Simulation summary

With DFT (r2SCAN), we obtain for the In2AsP(110)/TiC interface an interface energy E_int of 0.80 J/m².
Calculations on the InAlAs2(001)/Pd2Ga interface with DFT (r2SCAN) yield an interface energy E_int of 0.85 J/m².
With DFT (r2SCAN), we obtain for the Ge(111)/PtGa2 interface an interface energy E_int of 0.51 J/m².
With DFT (r2SCAN), we obtain for Cu2As on 4H-SiC(000-1) an interface energy E_int of 1.42 J/m².
Calculations on the InP(110)/Zr interface with DFT (r2SCAN) yield an interface energy E_int of -2.78 J/m².
Calculations on ScAl3 on AlGaAs2(001) with DFT (r2SCAN) yield an interface energy E_int of 0.35 J/m².
Calculations on the Si(100)/NiSi interface, with interfacial Ga with DFT (r2SCAN) yield an interface energy E_int of 1.31 J/m².
With DFT (r2SCAN), we obtain for Ni3Si on Si(110), with segregated P an interface energy E_int of 0.47 J/m².